DFT results

2H-aluminium nitride, arsenic-on-aluminum substitution, q = -2, As relaxed off-site, no electron–phonon scattering, defect density 1e20 cm⁻³, isotropic average
functional: r2SCAN + T-matrix and Boltzmann transport
remark: this method missed its lab check on dopants that give free carriers
lattice thermal conductivity κ_L at 300 K in the mass-only approximation for defect scattering: 184 W/m-K

4H-SiC [P63mc], interstitial Na, 4H polytype, charge +1, no free-carrier scattering, 1e20 defects/cm³
functional: HSE06 (partly with r2SCAN force constants) + T-matrix and Boltzmann transport
remark: the same calculation in r2SCAN missed its lab check on dopants that give free carriers; the defect's scattering is probably a little low; from a small supercell, whose images affect the defect strongly
phonon thermal conductivity normal to the c-axis at 300 K: 331 W/m-K
c-axis lattice thermal conductivity κ_L at 300 K: 283 W/m-K